First-principles data

ScPS₄, Pb_Sc in a sheet, 1 out of 6 | GGA-PBEsol | E_vac − E_CBM 6.20 eV
ilmenite CdSnO₃ in #148, Sc_Sn, 1 out of 8 | r2SCAN meta-GGA | energy of substitution -2.50 eV
V₂Ni₈AlGa in #2 | BEEF-vdW | mean atomic volume 11.7 Å³ per atom
δ-WN, Bi_W, 1 out of 18 | MACE-MPA-0 (machine-learned potential) | energy of substitution 5.79 eV
Nb₂WSe₄S₂ in #8 | HSE06+D3(BJ) | density of states within about 0.4 eV of the Fermi energy 0.214 states/eV per atom
HgAlSCl in #156, Tl_Hg, 1 out of 9 | r2SCAN+D3(BJ) | a-axis length 3.584 Å | c-axis lattice parameter 9.191 Å | average distance from the impurity site to the 12 nearest atoms 3.705 Å | relative change in mean atomic volume -1.178 %
BaCu₃O₄ in #65, Bi_Cu (site 1 of 2), dopant: Bi, 8.33% | GGA-PBEsol | density of states within about 0.4 eV of the Fermi energy 0.351 states/eV per atom | DOS spin polarization near E_F -1.39 % | total magnetization of the cell 1.473 Bohr magnetons | largest single-site spin moment (m_max) 0.180 Bohr magnetons
ZrO2 in P42/nmc, Na substituting for Zr, 1 in 8 | GGA-PBEsol | total magnetization of the cell 3 Bohr magnetons | largest single-site spin moment (m_max) 0.225 Bohr magnetons
Zr₂Cu₂Zn in #127 | r2SCAN+SOC | density of states within about 0.4 eV of the Fermi energy 0.831 states/eV per atom
Ba₂CdAsBi(100) surface in #36, 9.4 Å thick film | HSE06 hybrid DFT | E_vac − E_CBM 2.78 eV
PtPd₃ in #187, Cu_Pt, 1 out of 9 | r2SCAN meta-GGA | a-axis length 2.752 Å | c-axis lattice parameter 9.095 Å | average distance from the impurity site to the 12 nearest atoms 2.733 Å | relative change in mean atomic volume -0.601 %
metacinnabar (HgS), Pb_Hg, dopant: Pb, 3.7% | r2SCAN+rVV10 (remark: doubtful) | total magnetization of the cell 0.250 Bohr magnetons | largest single-site spin moment (m_max) 0.045 Bohr magnetons
GeGaSbSe, Al substituting for Ge in a sheet, 1 in 9 | GGA-PBEsol | calculated widest band gap in the vicinity of the Fermi level 0.424 eV | calculated HOMO-LUMO gap 0.000 eV
Rb₂PdBr₄Cl₂(101) surface in #139, 11.8 Å thick film | r2SCAN meta-GGA | specific surface energy 0.10 J/m²
La₄SbSe₂S(110) surface in #74, 9.1 Å thick film | HISS | calculated band gap E_g 0.00 eV
MgZn6O7 in I-4m2 | WC | calculated widest band gap in the vicinity of the Fermi level 0.873 eV | calculated HOMO-LUMO gap 0.873 eV